[HSE06] diamond-cubic Ge (Fd-3m), interstitial F next to interstitial O: transition level (+/−) above E_v = 0.18 eV, transition level (+/−) below E_c = 0.56 eV
[r2SCAN] MnGaSe₃ (Pnma), (100) face, outermost layer Se, subsurface Se and Mn: surface energy γ = 0.31 J m⁻²
[r2SCAN] CsTa(PO₄)₂ (C2/m), (112̄) face, outermost layer 2 O, subsurface O, from the bulk band edges: CBM depth below vacuum = 4.25 eV
[r²SCAN+U] NiPtF₆ (R3̄), (101̄4) face, outermost layer half a layer of F, subsurface half a layer of F and NiPtF₂: magnetization integrated within the sphere around each topmost Ni atom = 1.70 Bohr magnetons
[r2SCAN] HgCd₅O₆ (C2/m), (101̄) face, outermost layer HgCd₅O₆, subsurface HgCd₅O₆: surface energy γ = 0.65 J m⁻²
[r2SCAN] CaSn (Cmcm), interchange of one Ca atom and one Sn atom, charge: 0: total energy change on exchanging the positions of two nearby atoms = 3.22 eV
[HSE06] Ca₃SnS₄ (P4/mmm), (001) face, outermost layer CaS, subsurface CaS and CaS, from the bulk band edges: IP = 3.08 eV
[r²SCAN with HSE06 band edges] Mg₃TeO₆ (magnesium orthotellurate) (R3), F(O), 9b position, fractional coordinates 0.05, 0.37, 0.28: donor level (+/0) above E_v = 3.84 eV, donor ionization energy (+/0) = 1.20 eV, acceptor ionization energy (0/−) = 4.17 eV, acceptor level (0/−) below E_c = 0.87 eV
[r2SCAN] La4N2S3 (Pnnm), (010) surface, ending in S over La, from the bulk band edges: IP = 4.57 eV
[r2SCAN] BaIr₂B₂ (I4/mmm), (101) face, outermost layer B, subsurface Ir: mean in-plane tensile surface stress = -1.0 N/m
[r²SCAN with HSE06 band edges] CaTa₂O(P₄O₁₃)(P₂O₇) (C2/m), Oᵢ: donor level (+/0) above E_v = 1.78 eV, donor ionization energy (+/0) = 3.04 eV, transition level (0/2−) above E_v = 2.87 eV, transition level (0/2−) below E_c = 1.95 eV
[r²SCAN with HSE06 band edges] wurtzite GaP (P63mc), interstitial H, in the growth that favours it most: formation energy at the VBM for charge state +1 = 1.31 eV, formation energy at the VBM for charge state 0 = 2.63 eV, formation energy at the VBM for charge state -1 = 3.50 eV
[r²SCAN+rVV10] BaZn (R-3m): E_exf per unit area = 26.1 meV Å⁻², energy cost per atom of exfoliating a layer = 122 meV atom⁻¹, Fermi-level DOS of the isolated layer = 0.45 per eV per atom, monolayer WF = 2.38 eV, monolayer thickness t (top to bottom atomic plane) = 4.13 Å
[HSE06] La0.7Bi1.3Sn2O7 (Fd-3m), random alloy (remark: The cell didn't keep the structure that is given, since the atoms of one kind of site moved 0.31 Å together, so its values are those of a distorted form): calculated energy gap = 4.31 eV
[HSE06] AgGaSiSe₄ (I4̄), V(Se): transition level (2+/0) above E_v = 0.57 eV, transition level (2+/0) below E_c = 2.07 eV, acceptor ionization energy (0/−) = 1.52 eV, acceptor level (0/−) below E_c = 1.12 eV, double acceptor level (−/2−) above E_v = 2.00 eV, double acceptor level (−/2−) below E_c = 0.64 eV
[HSE06] MgO (Fm-3m), Sc on Mg's site next to a vacancy of Mg: E_bind for E_F at the VBM (positive = bound) = 0.03 eV, E_bind for E_F at midgap (positive = bound) = 1.05 eV, E_bind for E_F at the CBM (positive = bound) = 0.77 eV, E_bind for neutral defects (positive = bound) = 6.25 eV
[r²SCAN+U] BiNiO(AsO₄) (P1̄), (100) face, outermost layer BiO, subsurface O, from the bulk band edges: CBM depth below vacuum = 2.51 eV
[HSE06] baddeleyite-type hafnium oxide, Lu(Hf)–Fᵢ complex (remark: the host may rearrange around Lu_Hf–F_i(-1); Lu_Hf–F_i can rearrange into a lower defect): net spin magnetic moment m_s at defect charge -1 = 1 Bohr magnetons
[HSE06] InGaZnO₄ (IGZO) (P2/m), V(In), modeled as an ordered alloy (remark: the host may rearrange around v_In(0)): metastable acceptor ionization energy (0/−) = 1.49 eV, metastable acceptor level (0/−) below E_c = 1.49 eV
[r2SCAN] Sc5ZrNi4 (P4/mmm), (100) surface, ending in Ni (out of ZrNi4) over 5 Sc: workfunction = 3.73 eV
[r2SCAN] BaGa2B2O7 (Cmcm), (110) surface, ending in O over GaO2, from the bulk band edges: IP = 6.87 eV
[r2SCAN] Ca₂CoRhSn₄ (Amm2), (001) face, outermost layer Ca, subsurface 2 Sn and Co and, on the other side, outermost layer Ca, subsurface 2 Sn and Rh: mean surface energy γ = 0.69 J m⁻², mean tensile surface stress averaged over in-plane directions = 0.3 N/m
[r2SCAN] Ca2P2S6 (P21/c), (100) surface, ending in S over S and Ca, from the bulk band edges: CBM depth below vacuum = 2.79 eV
[r²SCAN with HSE06 band edges] Ca3(PO4)2 (R-3m), Ca vacancy, site 6c at 0 0 0.2, in the growth that favours it most (remark: further charges may be stable): energy of defect formation with the Fermi level at the gap centre = -2.17 eV